Simulation summary

Compound & Case & Method & Remark & Result \\
\hline
AlCl3 on an AlN(0001) slab with OH on three out of four top Al atoms and H2O on the others & coverage 1.00 per nm², intact & ωB97M-V//r2SCAN+rVV10 & not checked against measurements; the slab has an unscreened polarization field; counts from the monomer, though the vapour can be largely dimers; the surface is metastable, as it has a lower form; a bond of the surface opens & adsorption energy E_ads (negative = exothermic) -2.90 eV \\
Al(N(CH3)2)F2 adsorbed on Al-terminated Al3Ti(110) & - & optB88-vdW//rev-vdW-DF2 & the same calculation in rev-vdW-DF2 missed its lab check & E_ads (negative if bound) -2.52 eV; formation energy referenced to solid Al and gas-phase CH4, NH3, HF and H2 -3.85 eV \\
CF3 over a complete fcc-hollow H adlayer on Ru(0001) & coverage 0.99 per nm², intact & vdW-DF2 & not checked against measurements; at best metastable, as a reacted form is lower in r2SCAN+rVV10 & adsorption energy E_ads (negative = exothermic) -1.25 eV \\
HNMe2 adsorbed on amorphous HfO2 with 6.7 F per nm² & coverage 0.84 per nm², intact & r2SCAN+rVV10 & not checked against measurements; one small patch, and a learned potential made the glass; the surface is metastable, as it has a lower form; a bond of the surface opens & adsorption energy E_ads (negative = exothermic) -1.79 eV \\